Q: What does HSE06 on r2SCAN geometries give for an O atom (bonded to 2 In and 2 Zn; 3.36 Å from the defect) (the lower in coupling of 2 such) at an O vacancy (charge +2; the missing O was bonded to 2 In and 2 Zn; nearest metals Zn at 2.3 Å, Zn at 2.3 Å, In at 2.7 Å, In at 3.0 Å and Zn at 3.0 Å) in amorphous indium zinc oxide with an atomic In:Zn ratio of 1:2 (remark: such values missed their lab check; a learned potential made the glass; the sign means little, as η is near 1)?
A: The ¹⁷O quadrupolar coupling constant C_Q is -0.96 MHz.

Task: estimate the DFT (r2SCAN) result for an O atom (bonded to 1 Ga and 3 Zn; 2.91 Å from the defect) (the higher in coupling of 2 such) at interstitial H (charge -1; as a hydroxyl; nearest metals Ga at 2.2 Å, Ga at 2.5 Å, Zn at 2.6 Å, Zn at 2.6 Å and Zn at 2.9 Å) in amorphous gallium zinc oxide with an atomic Ga:Zn ratio of 1:5 (remark: such values missed their lab check; a learned potential made the glass; it may ionize in a larger cell; metals trap two of the electrons, and in HSE06 such forms are almost never as stable as charge +1).
Answer: ¹⁷O quadrupolar coupling constant C_Q 2.95 MHz and η (EFG) 0.79

Q: What does HSE06 on r2SCAN geometries give for an O atom (neighbours Ga at 1.85 Å (which has 4 O), Ga at 1.86 Å (4 O), Zn at 2.00 Å (4 O); 3.36 Å from the defect) at an O vacancy (charge +2; the missing O was bonded to 2 Ga and 1 Zn; nearest metals Zn at 2.1 Å, Ga at 2.3 Å, Ga at 2.9 Å, Ga at 3.0 Å and Zn at 3.7 Å) in amorphous In-Ga-Zn oxide (In:Ga:Zn = 1:2:1) (remark: such values missed their lab check; a learned potential made the glass)?
A: The ¹⁷O quadrupolar coupling constant C_Q is -3.04 MHz and the η (EFG) is 0.80.

Q: What does r2SCAN with semicore states give for an O atom (bonded to 2 In and 1 Ga at 1.80 to 2.31 Å) in amorphous indium gallium oxide with an atomic In:Ga ratio of 1:2 (defect-free, quenched sample 8) (remark: such values missed their lab check; a learned potential made the glass)?
A: The ¹⁷O quadrupolar coupling constant C_Q is 4.83 MHz.

Task: estimate the LAK on r2SCAN geometries result for an O atom (bonded to 1 Ga and 2 Zn at 1.83 to 1.99 Å) in amorphous gallium zinc oxide with an atomic Ga:Zn ratio of 1:1 (defect-free, quenched sample 6) (remark: such values missed their lab check; a learned potential made the glass; the sign means little, as η is near 1).
Answer: ¹⁷O quadrupolar coupling constant C_Q -3.71 MHz

Q: What does LAK on r2SCAN geometries give for an O atom (bonded to 3 Ga and 1 Zn; 2.80 Å from the defect) at an O vacancy holding one H (charge +1; as H on metal; the missing O was bonded to 2 Ga and 1 Zn; nearest metals Ga at 1.9 Å, Ga at 1.9 Å, Zn at 2.3 Å, Zn at 3.6 Å and Zn at 3.7 Å) in amorphous In-Ga-Zn oxide (In:Ga:Zn = 1:4:1) (remark: such values missed their lab check; a learned potential made the glass)?
A: The ¹⁷O quadrupolar coupling constant C_Q is -2.77 MHz.

Task: estimate the LAK on r2SCAN geometries result for an O atom (bonded to 4 In; 2.45 Å from the defect) at an O vacancy (charge +2; the missing O was bonded to 3 In and 1 Zn; nearest metals In at 2.2 Å, In at 2.3 Å, Zn at 2.7 Å, In at 2.7 Å and In at 3.4 Å) in amorphous In-Zn oxide (In:Zn = 5:1) (remark: such values missed their lab check; a learned potential made the glass).
Answer: ¹⁷O quadrupolar coupling constant C_Q 2.54 MHz

Q: What does LAK on r2SCAN geometries give for an O atom (bonded to 4 In; 2.47 Å from the defect) at interstitial H (charge -1; as H on metal; nearest metals Ga at 1.6 Å, In at 2.8 Å, In at 3.1 Å, In at 3.3 Å and Ga at 3.3 Å) in amorphous mixed oxide of indium, gallium and zinc in the atomic proportions 4:1:1 (remark: such values missed their lab check; a learned potential made the glass; usually not the lowest form at this charge)?
A: The ¹⁷O quadrupolar coupling constant C_Q is 2.84 MHz.